DFT-PBEsol predicts that ScAg2Ga (P4/mmm) has a cell volume per atom of 17.9 A^3/atom. r2SCAN+D3(BJ)-ATM gives magnesium fluorotitanate (MgTiF6) (C2/m) a cell volume per atom of 13.3 A^3/atom.